Crystal, System, Theory, Remark, Result
"Ge(111), with one Cl on each top Ge atom, after adsorbing 2.4 O per nm²", 1.25 nm² cell, r2SCAN+rVV10, "a rebuilt layer, which a real surface needn't reach", "⟨Q_Bader⟩ for added O bound to 2 Ge, the highest of which is more than 0.6 Å above it -1.30 e; mean O–Ge bond distance for added O coordinated to 2 Ge and lying more than 0.6 Å below at least one of them 1.794 Å"
originally adsorbate-free amorphous HfO2 following an uptake of 15.1 HF per nm², 1.20 nm² cell, r2SCAN+rVV10, "a rebuilt layer, which a real surface needn't reach; one patch of a glass that a learned potential made", "mean net atomic charge (Bader) of added F with 2 Hf neighbors -0.77 e; d(F-Hf), mean for added F bonded to 2 Hf 2.162 Å"
"hydroxylated monoclinic ZrO2(001), with 7.5 bridging OH per nm², after adsorbing 7.5 HCl per nm²", 1.07 nm² cell, r2SCAN+rVV10, "a rebuilt layer, which a real surface needn't reach", "mean net atomic charge (Bader) of added Cl with 1 Zr neighbors -0.69 e; d(Cl-Zr), mean for added Cl bonded to 1 Zr 2.569 Å"
"AlN(10-10) whose top Al and N atoms carry one OH and one H respectively, after adsorbing 6.5 HCl per nm²", 0.93 nm² cell, r2SCAN+rVV10, "a rebuilt layer, which a real surface needn't reach; the starting surface has a lower form", "mean net atomic charge (Bader) of added Cl with 1 Al neighbors -0.83 e; d(Cl-Al), mean for added Cl bonded to 1 Al 2.183 Å"
"(11-20) face of 4H-SiC, initially bare, after uptake of 18.6 H per square nanometre", 1.07 nm² cell, r2SCAN+rVV10, "a rebuilt layer, which a real surface needn't reach", "mean net atomic charge (Bader) of added H with 1 C neighbors 0.02 e; d(H-C), mean for added H bonded to 1 C 1.094 Å"
"W(110), with half a layer of O in threefold hollows (2×1), after adsorbing 7.1 Cl per nm²", 1.13 nm² cell, r2SCAN+rVV10, "a rebuilt layer, which a real surface needn't reach", "mean net atomic charge (Bader) of added Cl with 3 W neighbors -0.51 e; d(Cl-W), mean for added Cl bonded to 3 W 2.572 Å"
initially clean GaN(10-10) with 3.0 adsorbed HBr molecules per nm², 0.99 nm² cell, r2SCAN+rVV10, -, "mean net atomic charge (Bader) of added Br with 1 Ga neighbors -0.57 e; d(Br-Ga), mean for added Br bonded to 1 Ga 2.322 Å"
"initially bare Ru(10-10), after adsorbing 17.4 F per nm²", 0.92 nm² cell, r2SCAN+rVV10, "a rebuilt layer, which a real surface needn't reach; its electronic state is in doubt; r2SCAN+rVV10's magnetism here may be an artefact", "mean net atomic charge (Bader) of added F with 2 Ru neighbors -0.58 e; d(F-Ru), mean for added F bonded to 2 Ru 2.066 Å"
"bare Al(100) following bromine adsorption, 3.1 × 10¹⁴ cm⁻² Br added", 1.27 nm² cell, r2SCAN+rVV10, "a rebuilt layer, which a real surface needn't reach", "mean net atomic charge (Bader) of added Br with 2 Al neighbors -0.84 e; d(Br-Al), mean for added Br bonded to 2 Al 2.516 Å"
pristine monoclinic WO3(001) slab after adding 3.7 HBr per nm² as adsorbate, 1.08 nm² cell, r2SCAN+rVV10, -, "mean net atomic charge (Bader) of added Br with 1 W neighbors -0.51 e; d(Br-W), mean for added Br bonded to 1 W 2.650 Å"